With optB88-vdW, we obtain for NbCrN in P4/nmm a calculated band gap of 0.00 eV.

Calculations on MnRhPtAl in F-43m with PBEsol+DMFT yield a calculated band gap of 0.00 eV.